DFT results

Formula	Space group	Case	Theory	Remark	Electron affinity [eV]
rhombohedral HgP$_{2}$(0001)	R3m, No. 160	terminated by Hg over P, from the bulk band edges	HSE	-	4.35
LuCuS2	P3m1	(10-12) surface, ending in S over Lu, from the bulk band edges	HSE	-	3.03
Y2CuO4	Cmce	(111) surface, ending in 2 O over 2 Y, from the bulk band edges	r²SCAN	-	4.31
Ag2Ga2Te3Se	C2	(110) surface, ending in Te over Ga, Te and Ga, from the bulk band edges	HSE	-	4.23
cubic LaNiSb(111)	F-43m, No. 216	terminated by a half-occupied layer of La over Sb, from the bulk band edges	HSE	-	1.43
tetragonal BaAgTeF(101)	P4/nmm, No. 129	terminated by Ba over AgF, from the bulk band edges	r²SCAN+rVV10	-	1.00
monoclinic C$_{2}$H$_{7}$FeO$_{8}$P(010)	P2$_{1}$/c, No. 14	terminated by H over O, from the bulk band edges	HSE	-	1.22
tetragonal PrTeCl(111)	P4/nmm, No. 129	terminated by Pr over Te, from the bulk band edges	r²SCAN+rVV10	4f levels left out	3.83
orthorhombic ordered Mg$_{0.25}$Zn$_{0.75}$O(110)	Pmn2$_{1}$, No. 31	terminated by ZnO over ZnO, ZnO and MgO, from the bulk band edges	r²SCAN	-	4.50
tetragonal Hf$_{3}$Ni$_{4}$Sb$_{4}$(001)	I-42m, No. 121	terminated by a half-occupied layer of Ni over Sb, from the bulk band edges	r²SCAN	-	3.55
tetragonal Sr$_{2}$CoN$_{2}$(001)	I4/mmm, No. 139	terminated by Sr over N, from the bulk band edges	HSE	-	0.60
tetragonal LuTaO$_{4}$ (lutetium orthotantalate)	I4$_{1}$/a, No. 88	(001) face, terminated by 2 O over LuTa, from the bulk band edges	r²SCAN	-	3.09